Simulation summary

compound & space group & system & method & remark & ²⁹Si HFC Axx (principal value of smallest magnitude) [MHz] & middle principal silicon-29 HFC value by magnitude [MHz] & ²⁹Si A-tensor eigenvalue of greatest magnitude [MHz] \\
\hline
diamond cubic elemental silicon & Fd-3m & Cr interstitial defect (Cr_i), charge +1, spin 5/2, about Td symmetry, nucleus: Si with 4 Si at 2.35 to 2.36 Å, 5.95 Å from the atom with the most spin, mean of 12 alike & HSE06 & the isotropic part lacks core polarization & -0.96 & -1.00 & -1.40 \\
4H-carborundum & - & interstitial C (C_i), 4H polytype, charge 0, spin 1, about Cs symmetry, nucleus: Si with 4 C at 1.78 to 1.88 Å, 1.78 Å from the atom with the most spin, mean of 2 alike & HSE06 & the isotropic part lacks core polarization & -38.1 & -38.5 & -50.2 \\